3C-SiC (F-43m) with Ti on 3.12% of the Si sites (1.5×10²¹ cm⁻³), periodic array of neutral dopants, at the undoped r2SCAN lattice, no spin-orbit coupling; r2SCAN meta-GGA (remark: not checked against measurements); number of free carriers per dopant atom in the host bands 0.00
ruthenium silicide (Ru2Si) [Pnma], freestanding 0.2 nm thick membrane with (010) surface orientation, made, 1-atomic-layer slab; RPBE on rescaled r2SCAN geometries (remark: not checked against measurements); energy ΔE above the bulk crystalline phase (T = 0 K) 1.761 eV atom⁻¹; excess energy normalized by the nominal surface area at 0 K 2.13 J m⁻²
polar orthorhombic (Pca21) HfO2 with Sr on 3.12% of the cation sites, compensating vacancies on 1.56% of the O sites and uncompensated vacancies on 3.12% of the O sites, stress-free, one quasi-random Hf31SrO61 cell, uniform polarization reversal with oxygen crossing the cation planes, through Pbcm; DFT-LDA (remark: not checked against measurements); ferroelectric switching barrier 150.7 meV per formula unit; energy of the polarization-reversed state with respect to the starting state, for a fixed dopant arrangement 13.3 meV per formula unit; ferroelectric polarization Ps along c, half of the total reversal 2P_s 65.1 μC/cm²
bare (-111) surface of monoclinic ZrO2, reacted CF3COOH (split into C2F3O2 (on Zr) and H (on O)), at a coverage of 0.75/nm²; r2SCAN on r2SCAN+rVV10 geometries (remark: other products may be lower); vacuum-level shift upon adsorption (vs. the adsorbate-free surface) 0.23 eV
Al3Hf [I4/mmm], free-standing 3.05 nm thick (112) film, D022 structure, 13 atomic layers, 300 K, current along [1-10]; r2SCAN meta-GGA (remark: not checked against measurements); ballistic electrical conductance per unit width with a rigid -0.2 eV shift of the Fermi level 12.4 G₀/nm; ballistic electrical conductance per unit width with a rigid -0.1 eV shift of the Fermi level 11.7 G₀/nm; ballistic electrical conductance per unit width with a rigid +0.1 eV shift of the Fermi level 11.9 G₀/nm; ballistic electrical conductance per unit width with a rigid +0.2 eV shift of the Fermi level 10.6 G₀/nm
4H-silicon carbide [P6_3mc], S dopant on a C site neighboring a B dopant on a Si site (SC–BSi), polytype 4H, total charge Q = +1, local symmetry Cs; RPBE at r2SCAN's lattice; average B–C bond length over 3 bonds to the defect B 1.683 angstrom
am-Ga2O3, Ga atom (bonded to 6 O at 1.89 to 2.25 Å), defect-free quenched configuration #7; HSE06 on r2SCAN geometries (remark: such values missed their lab check; a learned potential made the glass); ⁷¹Ga quadrupole coupling C_Q (eQV_zz/h) -17.8 MHz
ZrSi2 (zirconium disilicide) [Cmcm], Co diffusion via vacancies, substitutional on the Zr site, bound to V_Zr, lattice parameters c < a < b; r2SCAN meta-GGA (remark: this method missed its lab check); activation energy of diffusion at a fixed vacancy concentration 2.76 eV
decomposition of adsorbed SiBr2N(CH3)2 to adsorbed SiBrN(CH3)2 and adsorbed Br on silicon-terminated HfSi(210) (indexed with b < c < a); harmonic transition-state theory on r2SCAN+rVV10//rev-vdW-DF2 (remark: the same calculation in rev-vdW-DF2 missed its lab check on barriers; a bond is so stretched that an adsorbate may be little more than its pieces; no saddle was found on the path); log10 of the forward rate constant in s⁻¹ at 200 °C 13.0; log10 of the forward rate constant in s⁻¹ at 300 °C 13.0; log10 of the forward rate constant in s⁻¹ at 400 °C 13.1
gas-phase reaction RhCp(CO)2 + PH3 = Rh(PH2)(CO)2 + CpH; PW6B95-D3(BJ)//ωB97X-D3(BJ) (remark: the same calculation in ωB97M-V missed its lab check on activation energies; the saddle lies below the separated products); singlet TS enthalpy relative to isolated reactants (T = 298 K) 96.2 kJ mol⁻¹
Y/V co-doped tetragonal HfO2 (P42/nmc) with 9.38% Y and 9.38% V on the cation sites, fully relaxed, single Hf26Y3V3O64 SQS; r2SCAN+rVV10 (remark: the tetragonal cell is distorted, and is tetragonal only on average); effective coordination number (ECN) of Y 7.5; d_mean(Y), bond length 2.303 angstrom; effective coordination number (ECN) of Hf 6.4; d_mean(Hf), bond length 2.124 angstrom; effective coordination number (ECN) of V 4.0; d_mean(V), bond length 1.756 angstrom
thermal TiSi2 ALD on Si-terminated C49-TiSi2(021) (a < c < b) using Ti(CH3)Cl3/Si2H6 cycles, doses: 10 Pa for 2 s then 100 Pa for 10 s, with 5 s purges; a mean-field microkinetic model on r2SCAN+rVV10//rev-vdW-DF2 (worse than guessing on published processes) (remark: this model missed its lab check; the model has no sink for the precursor's carbon, so any that stays limits growth; no growth of TiSi2, with solid C favoured; that may be false, as this functional puts deposition too far uphill); net number of Si atoms deposited per unit area per cycle at 200 °C 0.00 atoms/nm²; net number of Ti atoms deposited per unit area per cycle at 200 °C 0.00 atoms/nm²; net number of Si atoms deposited per unit area per cycle at 300 °C 0.00 atoms/nm²; net number of Ti atoms deposited per unit area per cycle at 300 °C 0.00 atoms/nm²